## hexagonal Ti$_{5}$Si$_{3}$C (space group P6$_{3}$/mcm, No. 193)
r²SCAN results
avg. Bader vol. (Ti): 9.9 Å³
avg. Bader vol. (Si): 20.9 Å³
avg. Bader vol. (C): 11.8 Å³

## triclinic CoAu$_{3}$(NH$_{3}$)$_{6}$(CN)$_{6}$·2H$_{2}$O (space group P$\bar{1}$, No. 2)
r2SCAN+rVV10 results
energy above hull (E$_{hull}$): 107 meV/atom
cohesive energy per atom: 4.11 eV per atom
crystallographic density D$_{x}$: 3.42 g/cm³
SOC-corrected formation energy: -0.249 eV per atom

## trigonal Ca$_{2}$H$_{3}$Br (space group P$\bar{3}$m1, No. 164)
r2SCAN + spin-orbit coupling results
hole-band spin splitting: 0.00 meV
valence-band linear Rashba/Dresselhaus spin-splitting coefficient: 0.00 eV Å
spin splitting Δ$_{CB}$: 0.00 meV
CB spin-splitting coefficient α: 0.00 eV Å

## hexagonal intermetallic LuNiPb (space group P$\bar{6}$2m, No. 189)
r²SCAN results
avg. Bader vol. (Lu): 15.3 Å³
avg. Bader vol. (Ni): 18.3 Å³
avg. Bader vol. (Pb): 25.7 Å³

## orthorhombic titanium cobalt phosphide (TiCoP) (space group Pnma, No. 62)
r²SCAN results
R(450 nm): 53 %
R(550 nm): 50 %
R(633 nm): 56 %
R(650 nm): 56 %

## LaCu4Au (space group F-43m)
r²SCAN results
ħω_p: 3.63 eV
root-mean-square Fermi velocity: 4.40 ×10⁵ m/s
ρλ: 18.1 ×10⁻¹⁶ Ω m²

## monoclinic potassium titanium chloride (KTiCl$_{4}$) (space group C2/c, No. 15)
r2SCAN+U+rVV10 results
m*$_{h}$,∥c: 2.0 m0
effective hole mass parallel to b: 11 m0
effective mass of holes normal to the (100) plane: 16 m0

## triclinic Li$_{4}$CrNbW$_{2}$O$_{12}$ (space group P1, No. 1)
r2SCAN+U results
energy above hull (E$_{hull}$): 27 meV/atom
crystallographic density D$_{x}$: 6.01 g/cm³